* KLaNbO6Ti [F-43m]: DFT-PBE volume 13 Å^3/atom
* Ni2PdSi4Zr [Pm]: PET-OMat-S (machine-learned potential) volume 14 Å^3/atom